Computed values

Within r²SCAN, a Ga dangling bond (backed by three N) with added H near the interface of Al2O3 on Al0.25Ga0.75N(0001) (depth 0.8 Å in the Al0.25Ga0.75N, Ga-polar (0001) face against Al2O3, interface 1) (remark: one site in one model; this method missed its lab check) is found to have a Ga-H bond length (charge state 0) of 1.534 Å, a harmonic Ga-H stretch wavenumber (charge state 0) of 2117 cm-1, an anharmonic Ga-H stretch wavenumber (charge state 0) of 2077 cm-1, a harmonic Ga-D stretch wavenumber (charge state 0) of 1508 cm-1 and an anharmonic Ga-D stretch wavenumber (charge state 0) of 1488 cm-1.